{"formula": "Br1 F2 I3 Na2", "sg": "I4mm", "xc": "r2SCAN", "me* [m_0]": 1.05}
{"formula": "barium zincate (BaZnO2)", "sg": "P3_121", "xc": "WC", "me* [m_0]": 0.35}